* tetragonal URh2O6 (P4_2/mnm), temp. 300 K: DFT (r2SCAN) median free path of the heat carriers 78 nm, median vg (heat carriers) 2.8 km s⁻¹, median lifetime of the phonons responsible for heat conduction 24 ps
* hexagonal Pt3Pa (P6_3/mmc): PBEsol with spin–orbit coupling bulk resistivity at room temperature 34.0 uOhm cm